When the recoil ejection of AlCl from the surface of initially clean Al(110) with 1.1 Cl atoms added per nm² (kick along the outward normal to the group fragment of 1 Al and 1 Cl as a whole, which has 7 Al-Al bonds to the surface and whose Al lies 2.15 Å below the highest atom, 0.90 nm² cell at 0 K, one trajectory after a recoil of 2.704 eV) is calculated with r2SCAN molecular dynamics, the kinetic energy of the fragment of 1 Al and 1 Cl along the normal (at 20.77 fs) is 2.27 eV, the kinetic energy of the fragment of 1 Al and 1 Cl along the normal (at 38 fs) is 1.71 eV, the kinetic energy of the fragment of 1 Al and 1 Cl along the normal (at 65.19 fs) is 1.05 eV, the kinetic energy of the fragment of 1 Al and 1 Cl along the normal (at 92.46 fs) is 0.68 eV, the kinetic energy of the fragment of 1 Al and 1 Cl along the normal (at 135.31 fs) is 0.36 eV and the kinetic energy of the fragment of 1 Al and 1 Cl along the normal (at 189.85 fs) is 0.20 eV.